First-principles data

According to HISS, Ga5PAs3Sb (R3m) has a calculated band gap of 0.95 eV.
At the DD-PBE0 level, Ag2Pb2Se3 (C2/m, no. 12) shows a calculated smallest direct gap of 0.884 eV.
According to DFT-PBEsol, ordered SrSn0.5Si0.5O3 (P2_1, no. 4) has a mean electron effective mass of 0.45 electron masses.
According to rVV10, InSbSSe2 (P3m1) has a mean electron effective mass of 0.16 electron masses.
According to PBEsol+D3(BJ), Rb2SCl6 (Fm-3m) (+1% uniaxial strain along [111], other dimensions held) has an energy relative to the unstrained cell of 0.292 meV/atom and a uniaxial stress, positive in tension of 0.370 GPa.
According to r²SCAN+D3(BJ), ordered AlTeBr0.25Cl0.25I0.5 (P1, no. 1) has a bulk modulus of 11 GPa.
According to r²SCAN+D3(BJ), Bi2OSeCl2 (Cm) (remark: doubtful: the result may have an error that comes from the set-up or the analysis) has a highest zone-centre vibration of the computed cell of 399.6 cm⁻¹.
According to DFT-r2SCAN, ordered Mg0.8Zn0.2O (Immm, no. 71) (at 4 GPa) has a longest distance from Mg to its first shell of neighbours of 2.092 Å and a change in volume of -2.163 %.
At the PBEsol+DMFT level, FeRu2Co3Ga6 (C2/m) shows a largest lasting moment of a d shell in the paramagnet of 0.500 μB, a largest instantaneous moment of a d shell of 1.765 μB and a mass enhancement of the quasiparticles of 1.473.
According to DFT-PBEsol, Tl2SnHg2Te4 (C2/m) (remark: without LO-TO splitting) has a highest zone-center phonon frequency of 130 cm⁻¹.
At the DFT-PBEsol level, ordered Rb2S0.5Se0.5 (P4/mmm, no. 123) (+1% biaxial strain in the (001) plane) shows a volume of 40.3 Å³ per atom.
At the r²SCAN-L level, Ga3Al2AsSb4 (Imm2) (-0.75% uniaxial strain along [010]) shows an energy relative to the unstrained cell of 0.099 meV/atom and a uniaxial stress, positive in tension of -0.661 GPa.
At the mBEEF level, KCaI2Br (Cmcm, no. 63) shows a volume of 39.3 Å³ per atom.
According to PET-OMAD-S+D3(BJ) (machine-learned potential), MgZn2O3 (P3m1, no. 156) (at 5 GPa) has a volume of 11.2 Å³ per atom.
At the DFT-PBEsol level, CuAlSnSe4 (I-4, no. 82) (+2% biaxial strain in the (001) plane) shows a lowest optical phonon at the zone centre (negative if imaginary) of 63.88 cm⁻¹.
According to r²SCAN+SOC, NbCu (P4/mmm, no. 123) has a density of states within about 0.2 eV of the Fermi level of 0.840 states/eV per atom and a mean Fermi velocity of 5.163 10⁵ m/s.